Simulation summary

According to DFT (r2SCAN), SrCoRhO4 in Pnma, No. 62 has a net spin moment of 0.00 μ_B/atom.